Simulation summary

Q: What does transition-state theory on RPBE with PBEsol's prefactor give for isolated Co_ad on pseudomorphic Co_2ML/Cu(111) (remark: not checked against measurements; the added element's arrangement is assumed)?
A: The single-path hopping rate in the most favourable direction at 25 °C is 6.1e+10 s⁻¹ and the single-path hopping rate in the most favourable direction at 100 °C is 1.3e+11 s⁻¹.